monoclinic hafnium(IV) oxide (P2_1/c), gold in an interstitial position (Au(i)), net spin 1 μB at charge 0 and 0 μB at charge -1; DFT (r2SCAN) (remark: one charge is never the lowest (negative U); one vibration describes it poorly; the host also self-traps holes; such barriers missed their lab check, and real ones can be far lower); ΔEb for hole capture, q = -1 (classical, from potential energy curves along the configuration coordinate): 0.79 eV; Marcus-theory energy barrier to hole capture, initial charge -1: 0.37 eV